With GLLB-SC, we obtain for rock-salt ClTl in #225 an electron effective mass of 0.37 mₑ. Experimentally, ClTl (Pm-3m) has an electron mass of 0.56 m_e (polaron mass, cyclotron resonance). With BEEF-vdW, we obtain for MgS4SiZn in #74 an electron effective mass of 0.18 mₑ. With LDA, we obtain for Cd6S3Se2Te in #115 an electron effective mass of 0.05 mₑ. With PBEsol, we obtain for CsMgSb in #129 an electron effective mass of 0.29 mₑ. Calculations on Zn3HgSe2STe in Pm with HSE06 yield an electron effective mass of 0.12 mₑ. With PBEsol, we obtain for ordered Mg0.2Hg0.2Zn0.6S0.6Te0.4 in #8 an electron effective mass of 0.11 mₑ. Calculations on CsLiSnF6 in P312 with MVS yield an electron effective mass of 0.78 mₑ. With r²SCAN, we obtain for KNaMg2Ge4O10F2 in C2/m an electron effective mass of 0.45 mₑ. With r²SCAN, we obtain for ordered In0.2Al0.8P0.6Sb0.4 in #160 an electron effective mass of 0.38 mₑ. Calculations on Cl6Na2Zr in #87 with r²SCAN (remark: doubtful) yield an electron effective mass of 2.35 mₑ. Calculations on Ba3OSe4Si in #160 with LDA yield an electron effective mass of 0.66 mₑ. With LDA, we obtain for MoS5TeW2 in #156 (remark: doubtful: the gap is so narrow that the bands may be inverted) an electron effective mass of 0.44 mₑ. With LDA, we obtain for AlGa2O7P in #8 an electron effective mass of 0.39 mₑ. With r²SCAN, we obtain for AsBaGa in #156 an electron effective mass of 0.33 mₑ. With PBEsol, we obtain for BaCuYSe3 in P21/m an electron effective mass of 0.47 mₑ. Calculations on Cd2Mg4S5Se in #160 with PBEsol yield an electron effective mass of 0.21 mₑ. Calculations on NaAcPH in P4/nmm with PBEsol yield an electron effective mass of 0.34 mₑ. With PBEsol, we obtain for AuCsMgSSe in #12 an electron effective mass of 0.39 mₑ. Calculations on LaInF6 in R-3 with MGGAC yield an electron effective mass of 0.81 mₑ. Calculations on CaFeOS in #36 with HSE06 yield an electron effective mass of 1.01 mₑ. With r2SCAN+SOC, we obtain for BePbS2 in #26 an electron effective mass of 0.60 mₑ. Calculations on Ba2BiI in #166 with r²SCAN yield an electron effective mass of 0.40 mₑ. Calculations on CaGeMg in #216 with TASK yield an electron effective mass of 0.34 mₑ. Calculations on AgCs2CuMg2Se4 in #12 with HLE16 yield an electron effective mass of 0.43 mₑ. With HSE06+D3(BJ), we obtain for ordered PdSi0.5Ge0.5S4 in #2 (remark: doubtful) an electron effective mass of 0.42 mₑ. With rev-vdW-DF2, we obtain for BaF6Te in #12 (remark: doubtful) an electron effective mass of 1.27 mₑ. Calculations on ordered ScOBr0.5I0.5 in #99 with MS1 yield an electron effective mass of 2.48 mₑ. Calculations on AlCl6Cs2Li in #225 with r²SCAN yield an electron effective mass of 0.52 mₑ. Calculations on Cs2NaRhI4Br2 in C2/m with MGGAC (remark: doubtful) yield an electron effective mass of 1.23 mₑ. With r²SCAN, we obtain for AuCl2HRb4 in #10 (remark: doubtful) an electron effective mass of 0.49 mₑ. Calculations on Au2BaSe4Si in #23 with r²SCAN yield an electron effective mass of 0.28 mₑ. With optB88-vdW, we obtain for Hg2V2O7 in C2/m an electron effective mass of 1.14 mₑ.